First-principles data

dissociation of adsorbed H₂O into adsorbed OH and H on O-precovered Mo(110) (8.0 O atoms per nm²), 1.12 nm² cell
functional: r2SCAN+rVV10//rev-vdW-DF2
remark: not checked against measurements
reaction energy (each species adsorbed separately): -0.96 eV

aqueous cleavage of the Si-O bond of Si(OSiH3)(OH)2-OSiH3 (a cluster model of SiO2) by water (helped by NH4⁺), 3 further explicit waters, etchant at 1 mol/L, an alternative to the lowest path found, associative path
functional: ωB97M-V/SMD//B3LYP-D4
remark: this method missed its lab check
Gibbs energy barrier at 25 °C (largest rise from the reactants or any minimum reached first): 95.1 kJ/mol